We ran HSE06 on Mg3Te2Se (Cc) and found that its theoretical direct band gap is 3.20 eV and its theoretical E_gap with SO coupling is 2.98 eV.